1. monoclinic IrW (P2/m), (001) surface plane: DFT-r2SCAN adsorption energy of whole H2O in r2SCAN -0.38 eV
2. orthorhombic AlPt8Pd4Ni (Amm2), (117) surface plane: DFT-r2SCAN adsorption energy of whole H2O in r2SCAN -0.69 eV
3. tetragonal manganese mononitride (P4/mmm), (100) surface plane: DFT-r2SCAN adsorption energy of whole H2O in r2SCAN -0.41 eV
4. ZrRhIr2Au2 (C2/m), (001) surface: DFT-r2SCAN adsorption energy of whole H2O in r2SCAN -0.25 eV